Simulation summary

The reaction O-[C8H11O2Si]* + Hf(NMe2)4 → O-Hf(NMe2)3* + [C8H11O2Si]NMe2 (Hf(NMe2)4 = tetrakis(dimethylamido)hafnium) at a full inhibitor layer of trimethoxy(phenyl)silane (bound by SiPh(OMe)3 + H* → SiC8H11O2* + CH4O; 2.1 per nm²) on amorphous SiO$_2$ surface with an OH density of 4.1 nm⁻² (slab cell with a surface area of 1.45 nm²) was studied in r2SCAN+rVV10 (remark: one patch of a glass that a learned potential made; the slab has a lower form), where its Bader charge of the reacting O atom at the transition state equals -1.59 e, its Bader charge of the reacting Si atom at the transition state equals 3.18 e, its Bader charge of the reacting Hf atom at the transition state equals 2.56 e and its Bader charge of the reacting N atom at the transition state equals -1.50 e.

The reaction W(CO)6 → W(CO)5* + CO at a full inhibitor layer of (dimethylamino)trimethylsilane (bound by SiMe3(NMe2) + H* → SiC3H9* + C2H7N; 2.7 per nm²), less one molecule per cell, on amorphous Al2O3 with 7.2 OH per nm² (1.11 nm² cell) was studied in r2SCAN+rVV10 (remark: one patch of a glass that a learned potential made; the slab has a lower form), where its Bader charge of the reacting O atom at the transition state equals -1.38 e, its Bader charge of the reacting W atom at the transition state equals 1.68 e and its Bader charge of the reacting C atom at the transition state equals 1.09 e.